r²SCAN run on CePt2B [P6222], (0001) surface, ending in B over CePt2 finished: work function Φ = 4.00 eV
r²SCAN on a learned potential's paths run on TiMoAl6 [No. 123], Al diffusion via vacancies, path: the easiest finished: migration energy = 1.56 eV
r²SCAN+rVV10 run on Zn2P2Se6 [No. 12] finished: computed electronic band gap of a single layer = 1.89 eV, computed minimum direct band gap of the monolayer = 2.09 eV
r²SCAN run on LaAgAs2 [Pbcm], (010) surface, ending in La over La and 2 As finished: work function Φ = 3.02 eV